Relaxed structures from a DFT study of PH3 adsorbed on fluorinated monoclinic ZrO2(001), with 7.5 bridging F per nm²

They can include metastable forms and reference structures, such as a clean host or a free molecule. Learned potentials proposed many of the starting structures, and made any amorphous part.

A slab (F16H3O56PZr32), relaxed in r2SCAN+rVV10 with the first 28 atoms held:
108
Lattice="10.2553 0 0 0 10.4642 0 0 0 27" pbc="T T F"
F 4.083 1.177 5
F 9.21 1.177 5.001
F 4.082 6.41 5.001
F 9.21 6.41 5
O 4.286 3.775 5.25
O 9.414 3.775 5.249
O 4.287 9.007 5.25
O 9.413 9.007 5.25
F 1.43 0.992 5.605
F 6.557 0.99 5.606
F 1.429 6.222 5.605
F 6.558 6.223 5.606
Zr 3.063 4.962 6.159
Zr 8.192 4.962 6.159
Zr 3.063 10.194 6.159
Zr 8.191 10.194 6.16
Zr 0.015 2.413 6.381
Zr 5.142 2.413 6.381
Zr 0.015 7.645 6.381
Zr 5.143 7.645 6.382
O 1.687 3.578 6.772
O 6.816 3.578 6.772
O 1.687 8.81 6.772
O 6.815 8.811 6.773
O 3.662 1.249 7.48
O 8.789 1.249 7.48
O 3.662 6.481 7.479
O 8.79 6.48 7.48
O 4.071 3.918 7.795
O 9.2 3.919 7.795
O 4.069 9.151 7.8
O 9.201 9.151 7.797
O 0.894 1.597 8.279
O 6.019 1.599 8.278
O 0.892 6.832 8.277
O 6.021 6.83 8.275
Zr 2.493 2.801 8.704
Zr 7.621 2.799 8.701
Zr 2.489 8.036 8.708
Zr 7.622 8.032 8.703
Zr 4.766 0.229 9.134
Zr 9.901 0.226 9.138
Zr 4.764 5.462 9.132
Zr 9.892 5.461 9.132
O 1.284 4.242 9.496
O 6.41 4.239 9.495
O 1.29 9.474 9.509
O 6.417 9.479 9.49
O 3.197 1.334 10.091
O 8.329 1.333 10.088
O 3.196 6.569 10.088
O 8.326 6.566 10.085
O 3.65 3.884 10.388
O 8.776 3.885 10.386
O 3.656 9.12 10.403
O 8.785 9.115 10.391
O 0.436 0.97 10.995
O 5.563 0.97 10.986
O 0.439 6.211 10.981
O 5.561 6.205 10.978
Zr 2.089 4.991 11.341
Zr 7.211 4.99 11.338
Zr 7.214 10.216 11.34
Zr 2.103 10.229 11.369
Zr 4.347 2.414 11.776
Zr 9.475 2.419 11.768
Zr 4.354 7.655 11.777
Zr 9.496 7.658 11.773
O 0.827 3.616 12.181
O 5.961 3.612 12.19
O 0.856 8.839 12.198
O 5.99 8.811 12.165
O 2.765 1.317 12.703
O 7.882 1.3 12.692
O 2.768 6.54 12.694
O 7.913 6.531 12.686
O 3.192 3.979 12.982
O 8.323 3.971 12.983
O 3.218 9.217 13.024
O 8.337 9.206 12.989
O 5.131 1.671 13.709
O 10.236 1.682 13.715
O 0.024 6.899 13.723
O 5.163 6.856 13.699
Zr 1.686 2.803 14.073
Zr 6.829 2.799 14.072
Zr 1.719 8.04 14.096
Zr 6.848 8.005 14.067
Zr 8.891 0.267 14.327
Zr 3.779 5.493 14.32
Zr 8.915 5.495 14.32
Zr 3.781 0.293 14.416
F 5.433 9.393 14.78
F 0.302 9.494 14.84
F 5.434 4.238 14.86
F 0.315 4.263 14.857
O 2.426 1.426 15.245
O 2.564 6.675 15.25
O 7.691 6.664 15.248
O 7.644 1.432 15.252
F 2.798 4.011 15.47
F 7.91 4.019 15.465
F 2.765 9.257 15.517
F 7.894 9.261 15.474
P 4.919 1.007 16.97
H 5.285 2.354 17.171
H 6.046 0.397 17.551
H 4.016 0.899 18.048

A slab (F16H3O56PZr32), relaxed in r2SCAN+rVV10 with the first 28 atoms held:
108
Lattice="10.2553 0 0 0 10.4642 0 0 0 27" pbc="T T F"
F 4.083 1.177 5
F 9.21 1.177 5.001
F 4.082 6.41 5.001
F 9.21 6.41 5
O 4.286 3.775 5.25
O 9.414 3.775 5.249
O 4.287 9.007 5.25
O 9.413 9.007 5.25
F 1.43 0.992 5.605
F 6.557 0.99 5.606
F 1.429 6.222 5.605
F 6.558 6.223 5.606
Zr 3.063 4.962 6.159
Zr 8.192 4.962 6.159
Zr 3.063 10.194 6.159
Zr 8.191 10.194 6.16
Zr 0.015 2.413 6.381
Zr 5.142 2.413 6.381
Zr 0.015 7.645 6.381
Zr 5.143 7.645 6.382
O 1.687 3.578 6.772
O 6.816 3.578 6.772
O 1.687 8.81 6.772
O 6.815 8.811 6.773
O 3.662 1.249 7.48
O 8.789 1.249 7.48
O 3.662 6.481 7.479
O 8.79 6.48 7.48
O 4.072 3.92 7.796
O 9.196 3.919 7.802
O 4.07 9.15 7.795
O 9.2 9.152 7.796
O 0.895 1.596 8.273
O 6.023 1.597 8.271
O 0.892 6.828 8.277
O 6.022 6.828 8.28
Zr 2.493 2.8 8.703
Zr 7.617 2.801 8.707
Zr 2.491 8.032 8.703
Zr 7.623 8.032 8.705
Zr 4.768 0.228 9.129
Zr 9.893 0.233 9.133
Zr 4.769 5.46 9.136
Zr 9.889 5.463 9.138
O 1.281 4.237 9.501
O 6.41 4.235 9.509
O 1.283 9.473 9.501
O 6.414 9.471 9.495
O 3.201 1.334 10.084
O 8.327 1.339 10.088
O 3.202 6.569 10.084
O 8.326 6.569 10.092
O 3.655 3.885 10.387
O 8.78 3.89 10.411
O 3.651 9.123 10.388
O 8.784 9.119 10.389
O 0.438 0.986 10.98
O 5.574 0.979 10.968
O 0.443 6.212 10.982
O 5.561 6.199 10.998
Zr 2.088 4.987 11.339
Zr 2.083 10.228 11.342
Zr 7.223 10.225 11.342
Zr 7.208 4.973 11.369
Zr 4.373 2.421 11.765
Zr 9.479 2.426 11.788
Zr 9.479 7.649 11.775
Zr 4.361 7.667 11.768
O 0.84 3.62 12.2
O 5.981 3.589 12.206
O 0.829 8.853 12.197
O 5.971 8.854 12.186
O 2.781 1.31 12.69
O 7.915 1.282 12.7
O 2.764 6.545 12.683
O 7.897 6.52 12.699
O 3.209 3.979 12.984
O 8.321 3.952 13.035
O 3.195 9.21 12.983
O 8.336 9.182 12.983
O 0.065 1.644 13.704
O 5.169 1.632 13.679
O 0.015 6.89 13.721
O 5.12 6.954 13.717
Zr 1.729 2.806 14.083
Zr 1.705 8.03 14.084
Zr 6.841 8.036 14.087
Zr 6.81 2.776 14.177
Zr 8.956 0.248 14.303
Zr 3.789 0.263 14.316
Zr 3.772 5.53 14.304
Zr 8.903 5.489 14.342
F 5.511 4.423 14.737
F 0.336 4.251 14.853
F 0.328 9.469 14.874
F 5.451 9.503 14.854
O 7.679 6.687 15.25
O 2.594 1.466 15.254
O 7.816 1.457 15.264
O 2.541 6.686 15.25
F 2.84 4.042 15.474
F 7.927 4.05 15.536
F 2.793 9.273 15.47
F 7.908 9.281 15.464
P 5.537 2.244 16.86
H 5.189 0.908 17.179
H 4.475 2.859 17.559
H 6.538 2.372 17.845
